First-principles data

Crystal	Space group	Functional	ΔH_f [eV atom⁻¹]
hexagonal tantalum niobium molybdenum sulfide (TaNb2MoS8)	P-6m2, no. 187	rev-vdW-DF2	-1.2